Simulation summary

At the DFT-HSE06 level, Ca₁₂NiCu₁₁As₁₂ (space group P6̄2m, hexagonal) shows a calculated band gap of 0.00 eV.

At the r2SCAN+rVV10 level, MgCd₂ZnTe₄ (space group I4̄, tetragonal) shows a heat of formation of -0.64 eV atom⁻¹.